Computed values

MACE-MPA-0 (machine-learned potential) gives ZrC₂ [I4₁/amd, no. 141] (remark: doubtful: it relaxed to a cell whose proportions differ from the given one's by over 8%) an atomic volume of 16 Å³ per atom.